{"compound": "cubic ErAuSn (110)/tetragonal Sr2TiO4 (001)", "method": "r2SCAN+rVV10", "W_sep [J/m2]": 1.20, "shortest interatomic distance across the interface [Å]": 2.08, "interfacial dipole shift [eV]": 2.89}
{"compound": "anti-ThCr2Si2-type Gd2BiO2 (001)/orthorhombic SrCaGe (001)", "method": "r2SCAN+rVV10", "remark": "this method failed a lab check: work of separation", "W_sep [J/m2]": 1.51}
{"compound": "L12 NbRh3 (100)/spinel MgIn2S4 (100)", "method": "r2SCAN+rVV10", "remark": "this method failed a lab check: work of separation", "W_sep [J/m2]": 2.56}
{"compound": "hexagonal MnBi (10-10)/stannite Cu2CdGeTe4 (110)", "method": "r2SCAN+rVV10", "remark": "this method failed a lab check: work of separation", "W_sep [J/m2]": 0.76}
{"compound": "RuAl (110)–C-terminated W2C (110) (ζ-Fe2N type) interface", "method": "r2SCAN+rVV10", "W_sep [J/m2]": 3.80, "interfacial work of adhesion (bounded above by 2γ of the metal) [J/m2]": 3.80, "Young's contact angle [degrees]": 66, "film–substrate separation [Å]": 1.79}
{"compound": "cubic Xe (111)/monoclinic YTaO4 (010)", "method": "r2SCAN+rVV10", "W_sep [J/m2]": 0.20, "shortest interatomic distance across the interface [Å]": 3.54, "interfacial dipole shift [eV]": -0.24}
{"compound": "rock-salt MgO (100)/cubic Ge (100)", "method": "r2SCAN+rVV10", "W_sep [J/m2]": 0.38, "shortest interatomic distance across the interface [Å]": 3.11, "interfacial dipole shift [eV]": -0.23}
{"compound": "α-V2C (010)/β′-TaRu (101)", "method": "r2SCAN+rVV10", "W_sep [J/m2]": 4.64, "shortest interatomic distance across the interface [Å]": 2.15, "contact potential difference V_CPD [eV]": -1.13}
{"compound": "zinc-blende ZnTe (110)/tetragonal InGaSb2 (100) [zincblende (110)], fit 2", "method": "r2SCAN+rVV10", "W_sep [J/m2]": 0.98, "shortest interatomic distance across the interface [Å]": 2.62, "potential step due to the interface dipole [eV]": 0.12}
{"compound": "Pa-3 CoS2(100) on I4/mmm Sr2ZnN2(001)", "method": "r2SCAN+rVV10", "remark": "this method failed a lab check: work of separation", "W_sep [J/m2]": 0.77}
{"compound": "cubic Nb3Sn (110)/cubic InAs (110)", "method": "r2SCAN+rVV10", "remark": "this method failed a lab check: work of separation", "W_sep [J/m2]": 3.06}
{"compound": "fluorite CaF2 (110)/orthorhombic Sc2S3 (001)", "method": "r2SCAN+rVV10", "W_sep [J/m2]": 0.85, "shortest interatomic distance across the interface [Å]": 2.14, "interfacial dipole shift [eV]": -2.88}
{"compound": "marcasite-type NiSb2 (101)/cubic ScPdSb (100)", "method": "r2SCAN+rVV10", "remark": "this method failed a lab check: work of separation", "W_sep [J/m2]": 1.56}
{"compound": "hexagonal K3P (10-10)/orthorhombic Ca2SiO4 (010)", "method": "r2SCAN+rVV10", "W_sep [J/m2]": 1.01, "shortest interatomic distance across the interface [Å]": 2.53, "interfacial dipole shift [eV]": -0.19}
{"compound": "cubic ErSb (100)/cubic HfC (100)", "method": "r2SCAN+rVV10", "W_sep [J/m2]": 1.10, "shortest interatomic distance across the interface [Å]": 2.26, "contact potential difference V_CPD [eV]": -0.04}
{"compound": "orthorhombic YGe (010)/cubic CoAl (110)", "method": "r2SCAN+rVV10", "W_sep [J/m2]": 2.93, "shortest interatomic distance across the interface [Å]": 2.32, "contact potential difference V_CPD [eV]": -0.65}
{"compound": "TaN (10-10) [P-62m]/tetragonal Nb5Si3 (101)", "method": "r2SCAN+rVV10", "W_sep [J/m2]": 4.95, "shortest interatomic distance across the interface [Å]": 2.12, "contact potential difference V_CPD [eV]": -0.12}
{"compound": "tetragonal MgSiAs2 (110)/tetragonal ZnGeAs2 (110)", "method": "r2SCAN+rVV10", "W_sep [J/m2]": 1.66, "shortest interatomic distance across the interface [Å]": 2.38, "potential step due to the interface dipole [eV]": -0.31}
{"compound": "F-43m ScNiBi(110) on Cmce KO(010)", "method": "r2SCAN+rVV10", "W_sep [J/m2]": 0.61, "shortest interatomic distance across the interface [Å]": 2.00, "interfacial dipole shift [eV]": 3.33}
{"compound": "Pb (111)–Al-terminated Nb2AlC (0001) (211 MAX type) interface", "method": "r2SCAN+rVV10", "W_sep [J/m2]": 1.60, "interfacial work of adhesion (bounded above by 2γ of the metal) [J/m2]": 0.93, "Young's contact angle [degrees]": 0, "film–substrate separation [Å]": 2.54}
{"compound": "rhombohedral GeSb2Te4 (0001)/α-CdP2 (100)", "method": "r2SCAN+rVV10", "W_sep [J/m2]": 0.40, "shortest interatomic distance across the interface [Å]": 2.95, "interfacial dipole shift [eV]": -0.12}
{"compound": "Cu (111)–SnO2-terminated BaSnO3 (001) (cubic perovskite type) interface", "method": "r2SCAN+rVV10", "remark": "this method failed a lab check: a work of adhesion's change between two substrates", "W_sep [J/m2]": 1.54, "interfacial work of adhesion (bounded above by 2γ of the metal) [J/m2]": 1.54, "Young's contact angle [degrees]": 100}
{"compound": "Ni (111)–ZrSiO4 (101) (zircon type) interface", "method": "r2SCAN+rVV10", "remark": "this method failed a lab check: a work of adhesion's change between two substrates", "W_sep [J/m2]": 1.46, "interfacial work of adhesion (bounded above by 2γ of the metal) [J/m2]": 1.46, "Young's contact angle [degrees]": 114}
{"compound": "cubic SrPd2 (100)/orthorhombic AgCuS (010)", "method": "r2SCAN+rVV10", "remark": "this method failed a lab check: work of separation", "W_sep [J/m2]": 2.19}